Calculated properties

[PBEsol] anatase TiO2:Ba (1 Ba replacing Ti, 1 O vacancy, 16-formula-unit cell), lowest-energy configuration found, relaxed to zero stress, space group P1, parent anatase axes with a ≤ b, single domain at 0 K and constant strain (remark: the same calculation in r2SCAN+rVV10 missed its lab check; the anatase cell is partly reconstructed; functionals disagree on whether it's polar; the cell is polar, so this may be a frozen ferroelectric's response): mean zero-frequency dielectric permittivity ε(0) = 50.0, static dielectric constant along a = 66.4, zero-frequency dielectric constant for E ∥ b = 54.8, static εr along c = 28.9
[r²SCAN] wurtzite GaN (P63mc), interstitial Fe, in its lowest form at each charge (remark: not checked against measurements): charge-state +1 relaxation volume, Fermi level pinned to the valence band edge = 12.1 Å³, defect relaxation volume in charge state +1 at EF = E_CBM = 17.8 Å³, biaxial strain coefficient of the formation energy ((001) plane, tensile strain positive) in charge state +1, Fermi energy at the valence-band maximum = -277 meV/%, rate of change of formation energy with axial tensile strain, stress applied along [100] only, charge +1, electron chemical potential at the valence band maximum = -94 meV/%